Relaxed structures from a DFT study of the reaction ScCl3* → ScCl2* + Cl* on Al/Sc-terminated Al3Sc(111) precovered with 5.2 C2H5 per nm²

They can include metastable forms and reference structures, such as a clean host or a free molecule. Learned potentials proposed many of the starting structures, and made any amorphous part.

A slab (Al48C12H30Sc16), relaxed in rev-vdW-DF2 with the first 32 atoms held:
106
Lattice="11.5808 0 0 -5.7904 10.0292 0 0 0 25" pbc="T T F"
Sc 0 0 6
Al 2.895 0 6
Sc 5.79 0 6
Al 8.686 0 6
Al -1.448 2.507 6
Al 1.448 2.507 6
Al 4.343 2.507 6
Al 7.238 2.507 6
Sc -2.895 5.015 6
Al 0 5.015 6
Sc 2.895 5.015 6
Al 5.79 5.015 6
Al -4.343 7.522 6
Al -1.448 7.522 6
Al 1.448 7.522 6
Al 4.343 7.522 6
Al 1.448 0.836 8.364
Al 4.343 0.836 8.364
Al 7.238 0.836 8.364
Al 10.133 0.836 8.364
Sc 0 3.343 8.364
Al 2.895 3.343 8.364
Sc 5.79 3.343 8.364
Al 8.686 3.343 8.364
Al -1.448 5.85 8.364
Al 1.448 5.85 8.364
Al 4.343 5.85 8.364
Al 7.238 5.85 8.364
Sc -2.895 8.358 8.364
Al 0 8.358 8.364
Sc 2.895 8.358 8.364
Al 5.79 8.358 8.364
Sc 8.677 1.608 10.703
Al -0.031 1.66 10.707
Al 5.78 1.655 10.722
Al 4.316 4.173 10.738
Al -2.899 6.681 10.697
Sc 5.798 6.653 10.704
Al -4.284 9.181 10.745
Al -1.415 9.193 10.739
Al 4.366 9.152 10.708
Sc 2.861 1.672 10.835
Al -1.459 4.148 10.787
Al 1.426 4.146 10.788
Al 7.211 4.147 10.753
Sc -0.005 6.665 10.786
Al 2.89 6.666 10.794
Al 1.482 9.169 10.781
Al -4.296 7.555 12.945
Sc 0.085 0.022 13.049
Al 4.505 2.532 13.04
Al 7.255 2.58 12.995
Al -1.524 7.673 13.043
Al 10.133 2.401 13.087
Sc 8.623 5.044 13.13
Al 4.412 7.603 13.057
Sc 5.883 0.027 13.202
Al -0.195 4.993 13.176
Sc 2.829 5.049 13.207
Al 1.515 7.478 13.174
Al 1.36 2.652 13.278
Al 5.758 5.011 13.303
Al 2.931 9.965 13.264
Al 2.918 0.027 13.359
C 7.683 0.224 15.143
C 2.356 3.227 15.116
H -2.211 4.347 15.054
C -1.233 4.897 15.059
C 1.881 6.572 15.087
H -5.168 9.874 15.13
C -4.046 9.954 15.142
H 3.052 2.368 15.17
H 3.084 4.071 15.193
C 6.662 5.262 15.173
H 7.743 5.514 15.245
H 1.42 5.588 15.271
H -0.034 9.168 15.345
H 5.605 0.934 15.368
H 8.089 1.203 15.449
H -0.605 4.074 15.433
H 6.188 6.208 15.498
H 1.099 7.255 15.464
H 1.918 0.89 15.63
H 2.517 9.486 15.631
C 6.258 0.083 15.673
H 3.902 5.977 15.746
H -1.344 7.024 15.658
H -3.668 7.853 15.675
H 6.849 3.205 15.899
H 3.605 7.703 15.855
C 3.12 6.721 15.977
C -1.28 6.019 16.11
C -3.566 8.861 16.106
C 6.364 4.151 16.188
H 5.282 3.947 16.259
H 0.694 2.517 16.38
C 1.524 3.24 16.412
H -2.504 9.001 16.359
H 1.087 4.226 16.623
H 6.203 0.059 16.773
H -2.155 5.918 16.774
H -0.386 6.007 16.751
H 2.866 6.594 17.046
H -4.139 8.88 17.05
H 6.719 4.413 17.2
H 2.151 2.981 17.283
